Simulation summary

HISS predicts that a Ge dangling bond (backed by two Ge and one Si) with added SH near the interface of SiO2 on relaxed Si0.25Ge0.75(001) (0.5 Å into the Si0.25Ge0.75 from interface 2) (remark: one site in one model; the site was built around H, so may be tight; a lower structure may be missing; its depth differs with its charge; not checked against measurements) has a SH binding energy (positive = bound) vs. the free radical, charge state 0 before and after of 2.43 eV, a ΔEb (positive if bound) relative to a free SH radical for EF = E_VBM(Si0.25Ge0.75) of 2.43 eV, an Eb relative to an isolated SH radical (positive if bound), EF at midgap of Si0.25Ge0.75 of 2.17 eV and a SH removal energy to a free SH radical with EF at the Si0.25Ge0.75 conduction-band minimum of 1.62 eV. hybrid DFT (HSE06) predicts that a Si dangling bond (backed by two O and one Si) with added SH near the interface of SiO2 on Si(001) (model 2) (0.9 Å into the amorphous SiO2 from interface 1) (remark: one site in one model; the defect moves or rebonds away from this site; the site was built around H, so may be tight; a lower structure may be missing; its depth differs with its charge; not checked against measurements) has a binding energy relative to the gas-phase SH radical (positive when bound), Fermi energy at the VBM of Si of 1.62 eV, a binding energy of SH relative to the free radical (positive = bound), Fermi energy at the Si gap centre of 2.18 eV and a SH-radical binding energy, positive if bound, Fermi level at the conduction-band bottom of Si of 2.75 eV. HISS predicts that a Ga dangling bond (backed by three N) with added SH near the interface of HfO2 on GaN(0001) (0.7 Å into the GaN from interface 1, the Ga face, (0001), of GaN against HfO2) (remark: one site in one model; the site was built around H, so may be tight; a lower structure may be missing; its depth differs with its charge; not checked against measurements) has a SH binding energy (positive = bound) vs. the free radical, charge state +1 before and after of 0.81 eV. HISS predicts that a Ga dangling bond (backed by two As and one O) with added SH near the interface of Al2O3 on cation-terminated In0.5Ga0.5As(001) (0.3 Å into the In0.5Ga0.5As from interface 2, the lower cation-terminated (001) face of In0.5Ga0.5As against Al2O3) (remark: one site in one model; the site was built around H, so may be tight; a lower structure may be missing; the passivant also bonds to other atoms; not checked against measurements) has a SH binding energy (positive = bound) vs. the free radical, charge state 0 before and after of 3.05 eV, a ΔEb (positive if bound) relative to a free SH radical for EF = E_VBM(In0.5Ga0.5As) of 1.66 eV, an Eb relative to an isolated SH radical (positive if bound), EF at midgap of In0.5Ga0.5As of 2.08 eV and a SH removal energy to a free SH radical with EF at the In0.5Ga0.5As conduction-band minimum of 2.50 eV.